Ta2GaN (P6_3/mmc) by r²SCAN -> average volume per atom 13.6 Å3/atom
Nd2ZnO4 (P42/ncm) by r²SCAN -> average volume per atom 13.5 Å3/atom